{"compound": "SnPbTe₂", "space_group": "P4/mmm", "method": "PET-MAD-S 1.6 (machine-learned potential)", "mixing energy relative to PbTe and SnTe in the Fm3̄m structure [meV per atom]": 5.737}